Computed values

| Crystal | Symmetry | Functional | Computed band gap [eV] |
|---|---|---|---|
| EuTcO3 | Pnma | hybrid DFT (HSE06) | 1.21 |